uncovered (111) face of copper, band of the S-C stretch of CH2 bonded to C and S (mixed with the skeletal bend at CH2 bonded to C and S; one mode per cell) at the reacting site after the step EtSH → SEt* + H* (EtSH dissociates at a bond to H), A_cell = 0.9 nm² by PBEsol (remark: the product may have lower forms) => d_avg of the bonds involved in the stretching mode 1.851 angstrom